Relaxed structures from a DFT study of Ge on Si's site at the 90° Shockley partial in Si (Fd-3m)

They can include metastable forms and reference structures, such as a clean host or a free molecule. Learned potentials proposed many of the starting structures, and made any amorphous part.

The defect in the dipole's cell (GeSi575), relaxed in r2SCAN:
576
Lattice="18.8433 -18.9121 -0.0004 21.0148 18.9121 -0.0003 0 0 15.3992" pbc="T T T"
Si 23.082 -12.991 0.045
Si 18.671 -12.2 0.042
Si 25.255 -12.158 0.035
Si 11.931 -9.847 0.035
Si 14.17 -9.046 0.001
Si 9.706 -5.786 0.049
Si 30.719 5.798 0.048
Si 28.499 9.859 0.032
Si 15.168 12.169 0.036
Si 21.754 12.213 0.042
Si 17.341 13.003 0.045
Si 21.006 -16.15 0.106
Si 16.554 -15.347 0.097
Si 16.456 -12.987 0.051
Si 7.475 -6.654 0.054
Si 9.696 -3.37 0.069
Si 31.777 -2.886 0.128
Si 5.066 -2.747 0.112
Si 35.358 2.76 0.111
Si 8.646 2.897 0.128
Si 30.729 3.382 0.069
Si 4.339 3.569 0.103
Si 32.95 6.666 0.054
Si 23.969 13 0.05
Si 17.241 15.356 0.103
Si 23.869 15.36 0.097
Si 19.416 16.167 0.104
Si 37.943 -0.389 0.198
Si 2.48 0.405 0.199
Si 4.737 -0.391 0.264
Si 35.686 0.405 0.264
Si 31.335 -0.607 0.534
Si 9.089 0.619 0.534
Si 29.064 -0.617 1.422
Si 11.36 0.628 1.422
Si 15.745 -0.395 1.687
Si 22.417 -0.385 1.748
Si 18.008 0.395 1.748
Si 24.679 0.406 1.687
Si 26.371 -5.924 1.839
Si 26.433 -3.585 1.799
Si 13.149 -3.472 1.822
Si 19.902 -3.54 1.822
Si 28.648 -2.899 1.782
Si 15.45 -2.74 1.815
Si 22.138 -2.734 1.811
Si 18.286 2.744 1.811
Si 24.975 2.751 1.815
Si 11.775 2.91 1.782
Si 27.276 3.483 1.822
Si 13.99 3.595 1.799
Si 20.523 3.551 1.822
Si 14.052 5.934 1.839
Si 15.295 -9.836 1.931
Si 21.947 -9.843 1.916
Si 28.519 -9.797 1.862
Si 17.527 -9.053 1.917
Si 24.143 -9.036 1.905
Si 30.738 -6.787 1.857
Si 17.56 -6.69 1.874
Si 24.165 -6.692 1.862
Si 13.085 -5.853 1.879
Si 19.793 -5.899 1.864
Si 20.63 5.91 1.863
Si 27.34 5.864 1.878
Si 16.257 6.703 1.862
Si 22.867 6.695 1.869
Si 9.685 6.798 1.857
Si 16.274 9.047 1.902
Si 22.914 9.053 1.889
Si 11.903 9.809 1.862
Si 25.137 9.848 1.926
Si 18.469 9.854 1.913
Si 17.694 -16.14 2.029
Si 19.891 -15.347 2.023
Si 13.092 -13.015 1.985
Si 19.786 -12.992 1.973
Si 15.318 -12.207 1.97
Si 21.983 -12.197 1.963
Si 10.815 -9.023 1.961
Si 10.827 -6.619 1.962
Si 32.916 -5.981 1.966
Si 6.318 -5.885 1.985
Si 32.857 -3.649 2.04
Si 6.244 -3.512 2.024
Si 34.986 -2.757 2.039
Si 8.465 -2.648 2.03
Si 31.959 2.66 2.03
Si 5.437 2.77 2.039
Si 34.18 3.525 2.023
Si 7.566 3.661 2.041
Si 7.507 5.993 1.967
Si 29.597 6.63 1.961
Si 29.611 9.035 1.96
Si 18.44 12.21 1.964
Si 25.105 12.22 1.97
Si 20.635 13.012 1.969
Si 20.531 15.366 2.02
Si 22.73 16.155 2.03
Si 1.409 -0.397 2.117
Si 39.015 0.412 2.117
Si 34.62 -0.41 2.213
Si 5.805 0.424 2.213
Si 8.085 -0.31 2.393
Si 32.339 0.322 2.393
Si 12.373 -0.305 3.417
Si 28.05 0.315 3.417
Si 25.755 -0.395 3.587
Si 14.668 0.404 3.587
Si 29.651 -3.747 3.733
Si 16.553 -3.538 3.747
Si 23.204 -3.528 3.739
Si 18.815 -2.75 3.743
Si 25.426 -2.738 3.715
Si 12.025 -2.646 3.739
Si 19.084 -0.398 3.679
Si 21.34 0.41 3.679
Si 14.996 2.747 3.715
Si 28.4 2.656 3.739
Si 21.61 2.761 3.743
Si 17.218 3.536 3.739
Si 23.872 3.549 3.746
Si 10.773 3.758 3.733
Si 18.639 -9.84 3.847
Si 25.225 -9.824 3.834
Si 20.853 -9.047 3.836
Si 27.422 -9.049 3.789
Si 14.199 -6.666 3.808
Si 20.885 -6.689 3.793
Si 27.425 -6.729 3.768
Si 29.644 -6.052 3.77
Si 16.453 -5.9 3.793
Si 23.1 -5.885 3.782
Si 17.319 5.891 3.782
Si 23.972 5.912 3.794
Si 10.778 6.063 3.77
Si 12.998 6.739 3.769
Si 19.533 6.693 3.793
Si 26.227 6.677 3.808
Si 19.537 9.048 3.836
Si 13 9.06 3.789
Si 15.196 9.835 3.835
Ge 21.786 9.852 3.847
Si 16.554 -15.347 3.946
Si 16.456 -12.987 3.901
Si 23.082 -12.99 3.895
Si 18.671 -12.2 3.891
Si 25.255 -12.157 3.885
Si 11.931 -9.847 3.885
Si 14.17 -9.046 3.851
Si 7.474 -6.654 3.904
Si 9.705 -5.786 3.898
Si 9.695 -3.37 3.919
Si 30.729 3.382 3.919
Si 30.719 5.798 3.898
Si 32.95 6.666 3.904
Si 26.255 9.057 3.851
Si 28.495 9.859 3.884
Si 15.168 12.169 3.886
Si 21.752 12.248 3.892
Si 17.34 13.003 3.895
Si 23.972 13.007 3.901
Si 23.873 15.366 3.947
Si 21.006 -16.15 3.956
Si 31.777 -2.886 3.978
Si 5.069 -2.743 3.962
Si 37.944 -0.39 4.048
Si 2.48 0.405 4.049
Si 35.358 2.76 3.961
Si 8.646 2.897 3.978
Si 4.339 3.569 3.953
Si 17.241 15.356 3.953
Si 19.417 16.165 3.956
Si 4.739 -0.388 4.114
Si 35.686 0.404 4.114
Si 31.334 -0.608 4.384
Si 9.089 0.619 4.383
Si 29.064 -0.617 5.271
Si 11.36 0.628 5.271
Si 15.745 -0.395 5.537
Si 24.679 0.406 5.536
Si 26.433 -3.585 5.648
Si 28.648 -2.899 5.631
Si 22.416 -0.385 5.598
Si 18.008 0.395 5.598
Si 11.775 2.91 5.632
Si 13.99 3.595 5.649
Si 28.519 -9.797 5.711
Si 30.738 -6.787 5.707
Si 17.56 -6.69 5.723
Si 24.165 -6.692 5.712
Si 13.085 -5.853 5.729
Si 19.793 -5.899 5.713
Si 26.371 -5.924 5.689
Si 13.149 -3.472 5.672
Si 19.902 -3.54 5.672
Si 15.45 -2.741 5.665
Si 22.138 -2.734 5.661
Si 18.286 2.744 5.661
Si 24.975 2.751 5.665
Si 27.276 3.483 5.672
Si 20.523 3.551 5.672
Si 14.052 5.934 5.689
Si 20.631 5.91 5.714
Si 27.34 5.864 5.729
Si 16.257 6.703 5.712
Si 22.867 6.695 5.728
Si 9.685 6.798 5.707
Si 11.903 9.809 5.712
Si 13.092 -13.015 5.834
Si 19.786 -12.992 5.823
Si 15.318 -12.207 5.82
Si 21.983 -12.197 5.813
Si 15.295 -9.836 5.78
Si 21.947 -9.843 5.766
Si 17.527 -9.053 5.767
Si 10.815 -9.023 5.81
Si 24.143 -9.036 5.754
Si 10.827 -6.619 5.811
Si 32.916 -5.981 5.816
Si 6.318 -5.885 5.835
Si 7.507 5.993 5.816
Si 29.597 6.63 5.811
Si 16.274 9.047 5.757
Si 29.611 9.035 5.81
Si 22.914 9.053 5.795
Si 25.137 9.848 5.785
Si 18.469 9.854 5.77
Si 18.44 12.21 5.813
Si 25.105 12.22 5.821
Si 20.635 13.012 5.827
Si 17.694 -16.14 5.879
Si 19.891 -15.347 5.873
Si 32.857 -3.649 5.89
Si 6.244 -3.512 5.874
Si 34.986 -2.757 5.889
Si 8.466 -2.648 5.881
Si 31.959 2.66 5.88
Si 5.437 2.77 5.889
Si 34.18 3.525 5.873
Si 7.566 3.661 5.891
Si 20.531 15.366 5.876
Si 22.73 16.155 5.88
Si 1.409 -0.397 5.967
Si 39.015 0.412 5.967
Si 34.619 -0.41 6.063
Si 5.805 0.424 6.064
Si 8.085 -0.31 6.243
Si 32.339 0.322 6.243
Si 12.374 -0.304 7.267
Si 28.05 0.315 7.266
Si 25.755 -0.395 7.436
Si 14.669 0.406 7.437
Si 19.084 -0.399 7.529
Si 21.34 0.409 7.529
Si 27.422 -9.049 7.639
Si 20.885 -6.689 7.643
Si 27.425 -6.729 7.618
Si 29.644 -6.052 7.62
Si 16.453 -5.9 7.643
Si 23.1 -5.885 7.632
Si 29.651 -3.747 7.582
Si 16.553 -3.538 7.596
Si 23.204 -3.528 7.589
Si 18.815 -2.75 7.593
Si 25.426 -2.739 7.565
Si 12.025 -2.645 7.589
Si 14.998 2.749 7.565
Si 28.4 2.656 7.589
Si 21.61 2.76 7.593
Si 17.22 3.54 7.589
Si 23.873 3.545 7.598
Si 10.773 3.758 7.583
Si 17.324 5.896 7.632
Si 23.974 5.907 7.646
Si 10.778 6.063 7.62
Si 12.997 6.74 7.619
Si 19.538 6.7 7.643
Si 12.999 9.06 7.64
Si 23.082 -12.991 7.745
Si 18.671 -12.2 7.741
Si 25.255 -12.158 7.735
Si 11.931 -9.847 7.734
Si 18.639 -9.84 7.697
Si 25.225 -9.824 7.684
Si 14.17 -9.046 7.701
Si 20.853 -9.047 7.686
Si 14.199 -6.666 7.658
Si 9.706 -5.786 7.748
Si 30.719 5.798 7.748
Si 26.227 6.676 7.659
Si 19.57 9.058 7.686
Si 26.261 9.058 7.704
Si 15.194 9.835 7.687
Si 21.786 9.852 7.704
Si 28.499 9.859 7.736
Si 15.168 12.169 7.736
Si 21.754 12.213 7.742
Si 17.341 13.003 7.745
Si 21.006 -16.15 7.806
Si 16.554 -15.347 7.796
Si 16.456 -12.987 7.751
Si 7.475 -6.654 7.754
Si 9.696 -3.37 7.769
Si 31.777 -2.886 7.828
Si 5.066 -2.747 7.812
Si 35.358 2.76 7.811
Si 8.647 2.897 7.828
Si 30.729 3.382 7.768
Si 4.339 3.569 7.804
Si 32.95 6.666 7.753
Si 23.969 13 7.751
Si 17.241 15.356 7.804
Si 23.869 15.36 7.796
Si 19.416 16.167 7.808
Si 37.943 -0.389 7.899
Si 2.48 0.405 7.899
Si 4.737 -0.391 7.964
Si 35.686 0.404 7.964
Si 31.335 -0.608 8.233
Si 9.09 0.619 8.234
Si 29.064 -0.618 9.121
Si 11.36 0.629 9.121
Si 15.745 -0.395 9.386
Si 22.417 -0.385 9.448
Si 18.008 0.396 9.448
Si 24.68 0.404 9.387
Si 26.37 -5.924 9.538
Si 26.433 -3.586 9.498
Si 13.149 -3.472 9.522
Si 19.902 -3.54 9.522
Si 28.648 -2.899 9.481
Si 15.45 -2.74 9.515
Si 22.138 -2.734 9.511
Si 18.287 2.745 9.51
Si 24.976 2.749 9.516
Si 11.776 2.91 9.481
Si 27.276 3.483 9.522
Si 13.991 3.596 9.498
Si 20.523 3.551 9.522
Si 14.053 5.935 9.539
Si 15.295 -9.836 9.63
Si 21.947 -9.843 9.616
Si 28.519 -9.798 9.562
Si 17.527 -9.053 9.617
Si 24.142 -9.036 9.604
Si 30.738 -6.787 9.557
Si 17.56 -6.69 9.573
Si 24.165 -6.693 9.561
Si 13.086 -5.852 9.579
Si 19.793 -5.899 9.563
Si 20.631 5.91 9.563
Si 27.34 5.863 9.579
Si 16.259 6.704 9.562
Si 22.865 6.701 9.574
Si 9.685 6.798 9.557
Si 16.28 9.048 9.605
Si 22.899 9.064 9.62
Si 11.902 9.809 9.563
Si 25.131 9.848 9.631
Si 18.477 9.855 9.616
Si 17.694 -16.14 9.729
Si 19.891 -15.347 9.722
Si 13.092 -13.015 9.684
Si 19.786 -12.992 9.672
Si 15.318 -12.207 9.67
Si 21.983 -12.197 9.663
Si 10.817 -9.023 9.661
Si 10.828 -6.618 9.661
Si 32.916 -5.981 9.666
Si 6.318 -5.885 9.684
Si 32.857 -3.649 9.74
Si 6.244 -3.513 9.723
Si 34.986 -2.757 9.739
Si 8.465 -2.648 9.73
Si 31.959 2.66 9.73
Si 5.437 2.769 9.739
Si 34.18 3.525 9.723
Si 7.566 3.661 9.74
Si 7.507 5.992 9.666
Si 29.598 6.63 9.661
Si 29.613 9.035 9.662
Si 18.44 12.209 9.663
Si 25.106 12.219 9.67
Si 20.638 13.005 9.673
Si 20.532 15.361 9.723
Si 22.73 16.154 9.729
Si 1.409 -0.398 9.817
Si 39.015 0.413 9.817
Si 34.619 -0.41 9.913
Si 5.804 0.422 9.913
Si 8.085 -0.31 10.093
Si 32.339 0.322 10.093
Si 12.375 -0.304 11.116
Si 28.05 0.314 11.116
Si 25.756 -0.397 11.286
Si 14.669 0.406 11.286
Si 29.65 -3.747 11.432
Si 16.553 -3.537 11.446
Si 23.204 -3.529 11.439
Si 18.815 -2.749 11.443
Si 25.427 -2.74 11.415
Si 12.025 -2.645 11.439
Si 19.084 -0.398 11.379
Si 21.34 0.409 11.379
Si 14.998 2.75 11.415
Si 28.401 2.656 11.439
Si 21.61 2.76 11.443
Si 17.221 3.54 11.439
Si 23.873 3.548 11.446
Si 10.773 3.758 11.432
Si 18.639 -9.84 11.547
Si 25.225 -9.824 11.534
Si 20.853 -9.047 11.535
Si 27.421 -9.049 11.488
Si 14.199 -6.665 11.508
Si 20.885 -6.689 11.493
Si 27.425 -6.729 11.468
Si 29.644 -6.052 11.47
Si 16.453 -5.9 11.493
Si 23.1 -5.885 11.482
Si 17.324 5.897 11.482
Si 23.972 5.911 11.493
Si 10.779 6.063 11.47
Si 12.998 6.74 11.469
Si 19.539 6.7 11.493
Si 26.227 6.677 11.508
Si 13.001 9.06 11.489
Si 19.571 9.059 11.536
Si 15.198 9.835 11.534
Si 21.786 9.852 11.547
Si 16.554 -15.346 11.646
Si 16.456 -12.987 11.601
Si 23.082 -12.991 11.594
Si 18.671 -12.2 11.591
Si 25.254 -12.158 11.585
Si 11.933 -9.847 11.584
Si 14.171 -9.046 11.551
Si 7.475 -6.654 11.604
Si 9.706 -5.786 11.598
Si 9.696 -3.37 11.619
Si 30.73 3.381 11.618
Si 30.72 5.797 11.598
Si 32.95 6.666 11.603
Si 26.257 9.058 11.551
Si 28.496 9.859 11.584
Si 15.169 12.169 11.585
Si 21.753 12.212 11.591
Si 17.341 13.003 11.595
Si 23.968 13 11.6
Si 23.869 15.36 11.646
Si 21.006 -16.151 11.656
Si 31.776 -2.886 11.677
Si 5.066 -2.747 11.661
Si 37.944 -0.391 11.748
Si 2.48 0.404 11.748
Si 35.358 2.76 11.661
Si 8.647 2.897 11.678
Si 4.339 3.569 11.653
Si 17.241 15.355 11.653
Si 19.417 16.163 11.656
Si 4.737 -0.391 11.814
Si 35.686 0.404 11.814
Si 31.334 -0.607 12.083
Si 9.09 0.619 12.083
Si 29.064 -0.618 12.971
Si 11.36 0.629 12.971
Si 15.745 -0.395 13.236
Si 24.68 0.404 13.235
Si 26.433 -3.586 13.348
Si 28.648 -2.899 13.331
Si 22.417 -0.385 13.297
Si 18.008 0.396 13.297
Si 11.776 2.91 13.331
Si 13.991 3.596 13.348
Si 28.519 -9.797 13.411
Si 30.738 -6.787 13.406
Si 17.56 -6.69 13.423
Si 24.165 -6.693 13.412
Si 13.086 -5.852 13.428
Si 19.793 -5.899 13.413
Si 26.37 -5.924 13.389
Si 13.149 -3.472 13.372
Si 19.902 -3.54 13.372
Si 15.45 -2.74 13.365
Si 22.138 -2.734 13.36
Si 18.286 2.745 13.36
Si 24.976 2.749 13.363
Si 27.276 3.483 13.371
Si 20.523 3.551 13.372
Si 14.053 5.935 13.389
Si 20.631 5.91 13.413
Si 27.34 5.864 13.428
Si 16.259 6.704 13.412
Si 22.865 6.701 13.423
Si 9.685 6.798 13.407
Si 11.902 9.809 13.411
Si 13.092 -13.015 13.534
Si 19.786 -12.992 13.522
Si 15.319 -12.207 13.52
Si 21.983 -12.197 13.513
Si 15.295 -9.836 13.48
Si 21.947 -9.843 13.466
Si 17.527 -9.053 13.467
Si 10.817 -9.023 13.51
Si 24.142 -9.036 13.454
Si 10.828 -6.618 13.511
Si 32.916 -5.981 13.515
Si 6.318 -5.885 13.534
Si 7.507 5.992 13.516
Si 29.598 6.63 13.51
Si 16.281 9.048 13.454
Si 29.614 9.035 13.509
Si 22.899 9.064 13.463
Si 25.131 9.848 13.48
Si 18.477 9.855 13.466
Si 18.44 12.209 13.513
Si 25.106 12.219 13.519
Si 20.638 13.004 13.523
Si 17.694 -16.14 13.579
Si 19.891 -15.347 13.572
Si 32.857 -3.649 13.59
Si 6.244 -3.513 13.573
Si 34.986 -2.757 13.588
Si 8.465 -2.648 13.58
Si 31.959 2.66 13.58
Si 5.437 2.769 13.589
Si 34.18 3.525 13.572
Si 7.566 3.661 13.59
Si 20.532 15.361 13.573
Si 22.73 16.154 13.579
Si 1.409 -0.398 13.667
Si 39.015 0.413 13.666
Si 34.619 -0.41 13.762
Si 5.804 0.422 13.763
Si 8.085 -0.31 13.942
Si 32.339 0.322 13.943
Si 12.374 -0.304 14.966
Si 28.05 0.315 14.966
Si 25.755 -0.395 15.136
Si 14.669 0.406 15.136
Si 19.084 -0.399 15.229
Si 21.34 0.409 15.228
Si 27.422 -9.049 15.338
Si 20.885 -6.689 15.343
Si 27.425 -6.729 15.318
Si 29.644 -6.052 15.32
Si 16.453 -5.9 15.343
Si 23.1 -5.885 15.332
Si 29.651 -3.747 15.282
Si 16.553 -3.538 15.296
Si 23.204 -3.528 15.289
Si 18.815 -2.75 15.293
Si 25.426 -2.739 15.265
Si 12.025 -2.645 15.289
Si 14.998 2.749 15.265
Si 28.4 2.656 15.288
Si 21.61 2.76 15.292
Si 17.22 3.54 15.289
Si 23.873 3.545 15.293
Si 10.773 3.758 15.282
Si 17.324 5.896 15.332
Si 23.974 5.906 15.34
Si 10.778 6.063 15.32
Si 12.997 6.74 15.318
Si 19.538 6.7 15.342
Si 12.999 9.06 15.337
Si 18.639 -9.84 15.397
Si 25.225 -9.824 15.384
Si 20.853 -9.047 15.385
Si 14.199 -6.665 15.358
Si 26.227 6.677 15.357
Si 19.57 9.058 15.386
Si 26.262 9.058 15.397
Si 15.194 9.835 15.382
Si 21.786 9.852 15.39
